Calculated properties

formula	case	method	remark	F 1s binding energy (referenced to the vacuum level of the adsorbate-free surface, calibrated to one measured line) [eV]
hydroxylated monoclinic HfO2(001), with 7.6 bridging OH per nm²	F atom (bonded to 2 Hf of the surface) of reacted NF3 (split into NO (with O from the slab, on O) and 3 × F (on Hf)), coverage 0.95 per nm²	PBEsol ΔSCF on r²SCAN+rVV10 geometries	its lab check passed, but had no case like this; other products may be lower	689.88